DFT results

CCSD(T)//ωB97X-D3(BJ) gives the gas-phase dissociative ionization e⁻ + Y(MeCp) → Y⁺ + MeCp + 2 e⁻ (remark: not checked against measurements; a ground state's spin is unsure) a thermodynamic energy threshold E<sub>thr</sub> at 0 K of 10.32 eV.
B2GP-PLYP-D3(BJ)//ωB97X-D3(BJ) predicts that dissociative ionization of gaseous CuCl by electron impact to give Cu + Cl⁺ + 2 e⁻ (remark: not checked against measurements) has a thermodynamic energy threshold E<sub>thr</sub> at 0 K of 16.53 eV.
B2GP-PLYP-D3(BJ)//ωB97X-D3(BJ) predicts that the gas-phase dissociative electron attachment e⁻ + EtCHO → CH3CHCHO⁻ + H (parent molecule: propanal) (remark: not checked against measurements) has a thermodynamic energy threshold E<sub>thr</sub> at 0 K of 2.18 eV.
r²SCAN-D4//ωB97X-D3(BJ) gives the gas-phase dissociative electron attachment e⁻ + C6H5Cl → Ph⁻ + Cl (parent molecule: chlorobenzene) (remark: not checked against measurements) a thermodynamic energy threshold E<sub>thr</sub> at 0 K of 3.16 eV.
ωB97M-V//ωB97X-D3(BJ) predicts that the gas-phase EI fragmentation GeCl<sub>2</sub>Br<sub>2</sub> + e⁻ → [GeClBr<sub>2</sub>]⁺ + Cl + 2e⁻ (remark: not checked against measurements) has a thermodynamic energy threshold E<sub>thr</sub> at 0 K of 11.92 eV.
r²SCAN-D4//ωB97X-D3(BJ) gives the gas-phase dissociative ionization e⁻ + Nb(NEt2)2 → Nb(NEt2)⁺ (rearranged) + NEt2 + 2 e⁻ (remark: not checked against measurements) a thermodynamic energy threshold E<sub>thr</sub> at 0 K of 9.21 eV.
PBE0-D3(BJ)//ωB97X-D3(BJ) predicts that the gas-phase dissociative ionization e⁻ + EtNH2 → NH2CH2CH2⁺ (rearranged) + H + 2 e⁻ (parent molecule: ethylamine) has a thermodynamic energy threshold E<sub>thr</sub> at 0 K of 9.43 eV.
ωB97M-V//ωB97X-D3(BJ) gives the gas-phase dissociative electron attachment e⁻ + TiCl4(NMe3) → TiCl4⁻ + NMe3 (remark: not checked against measurements) a thermodynamic energy threshold E<sub>thr</sub> at 0 K of -2.38 eV.
PBE0-D3(BJ)//ωB97X-D3(BJ) predicts that the gas-phase dissociative electron attachment e⁻ + Ru(EtCp)2 → Ru(EtCp) + EtCp⁻ (remark: not checked against measurements) has a thermodynamic energy threshold E<sub>thr</sub> at 0 K of 4.24 eV.
ωB97M-V//ωB97X-D3(BJ) predicts that the gas-phase dissociative electron attachment e⁻ + NbH3 → NbH2⁻ + H (remark: not checked against measurements; a structure keeps a stray imaginary mode) has a thermodynamic energy threshold E<sub>thr</sub> at 0 K of 1.84 eV.
r²SCAN-D4//ωB97X-D3(BJ) gives the gas-phase dissociative electron attachment e⁻ + MoO2Cl(OEt) → MoO2Cl + OEt⁻ (remark: not checked against measurements) a thermodynamic energy threshold E<sub>thr</sub> at 0 K of 2.69 eV.
ωB97M-V//ωB97X-D3(BJ) predicts that the gas-phase electron-impact dissociative ionization MoH(CO) + e⁻ → CO⁺ + MoH + 2e⁻ (remark: not checked against measurements) has a thermodynamic energy threshold E<sub>thr</sub> at 0 K of 15.06 eV.
CCSD(T)//ωB97X-D3(BJ) predicts that the gas-phase dissociative electron attachment e⁻ + WO2(OMe) → WO2⁻ + OCH3 (remark: not checked against measurements; spin-contaminated) has a thermodynamic energy threshold E<sub>thr</sub> at 0 K of 2.78 eV.
CCSD(T)//ωB97X-D3(BJ) gives the gas-phase dissociative electron attachment e⁻ + MoF → Mo⁻ + F (remark: not checked against measurements) a thermodynamic energy threshold E<sub>thr</sub> at 0 K of 4.07 eV.
PBE0-D3(BJ)//ωB97X-D3(BJ) predicts that the gas-phase dissociative electron attachment e⁻ + GeF4(PMe3) → GeF3(PMe3)⁻ (as loosely held pieces) + F (remark: not checked against measurements) has a thermodynamic energy threshold E<sub>thr</sub> at 0 K of 1.96 eV.
PBE0-D3(BJ)//ωB97X-D3(BJ) predicts that the gas-phase dissociative electron attachment e⁻ + SnH(NH2)3 → SnH(NH2)2⁻ + NH2 (remark: not checked against measurements) has a thermodynamic energy threshold E<sub>thr</sub> at 0 K of 1.25 eV.
ωB97M-V//ωB97X-D3(BJ) predicts that the electron-attachment-induced cleavage of vapor-phase ZnCl<sub>2</sub>(NH<sub>3</sub>) into neutral ZnCl(NH<sub>3</sub>) and the atomic chlorine anion (remark: not checked against measurements) has a thermodynamic energy threshold E<sub>thr</sub> at 0 K of 1.08 eV.
B2GP-PLYP-D3(BJ)//ωB97X-D3(BJ) predicts that the gas-phase dissociative electron attachment e⁻ + SiCl2(CO) → SiCl(CO)⁻ + Cl (remark: not checked against measurements) has a thermodynamic energy threshold E<sub>thr</sub> at 0 K of 2.14 eV.
ωB97M-V//ωB97X-D3(BJ) gives the gas-phase dissociative ionization e⁻ + Si(iPr)Cl3 → Si(iPr)Cl2⁺ + Cl + 2 e⁻ (remark: not checked against measurements) a thermodynamic energy threshold E<sub>thr</sub> at 0 K of 11.86 eV.
B2GP-PLYP-D3(BJ)//ωB97X-D3(BJ) gives the gas-phase dissociative ionization e⁻ + AlMe2(nBu) → AlMe2 + nBu⁺ (rearranged) + 2 e⁻ (remark: not checked against measurements) a thermodynamic energy threshold E<sub>thr</sub> at 0 K of 10.32 eV.
CCSD(T)//ωB97X-D3(BJ) gives the electron-attachment-induced cleavage of vapor-phase MoCl<sub>2</sub>Br into neutral MoCl<sub>2</sub> and the atomic bromine anion (remark: not checked against measurements) a thermodynamic energy threshold E<sub>thr</sub> at 0 K of 0.05 eV.
B2GP-PLYP-D3(BJ)//ωB97X-D3(BJ) predicts that the gas-phase dissociative electron attachment e⁻ + Nb(NtBu)(NEt2)3 → Nb(NtBu)(NEt2)2 + NEt2⁻ (remark: not checked against measurements) has a thermodynamic energy threshold E<sub>thr</sub> at 0 K of 3.09 eV.
ωB97M-V//ωB97X-D3(BJ) gives the formation of the Ru(CO)<sub>3</sub>⁺/PF<sub>3</sub>⁻ ion pair in electron collisions with free Ru(CO)<sub>3</sub>(PF<sub>3</sub>) molecules (remark: not checked against measurements) a thermodynamic energy threshold E<sub>thr</sub> at 0 K of 9.21 eV.
B2GP-PLYP-D3(BJ)//ωB97X-D3(BJ) gives the gas-phase dissociative ionization e⁻ + Zr(OH)3 → Zr(OH)2 + OH⁺ + 2 e⁻ (remark: not checked against measurements; a ground state's spin is unsure) a thermodynamic energy threshold E<sub>thr</sub> at 0 K of 18.68 eV.